At the DFT (PBEsol) level, a L12 Ir<sub>3</sub>Nb(3 1 1) slab (thickness t = 7.0 Å) shows a work function Φ of 4.74 eV.

At the HSE06 hybrid DFT level, a (10-10) film of MgNi2In (about 11 Å thick (on the ordered crystal's own axes)) shows a near-Fermi-level density of states (DOS, window half-width ≈ 0.2 eV) of 0.476 states/eV per atom.

According to DFT (PBEsol), AgGaO<sub>4</sub>Zn<sub>2</sub> in I-42m has a near-Fermi-level density of states (DOS, window half-width ≈ 0.4 eV) of 0.308 states/eV per atom.

At the MACE-MPA-0 (machine-learned potential) level, Co2Ag in P-3m1 shows a volume per atom of 13.4 A^3/atom.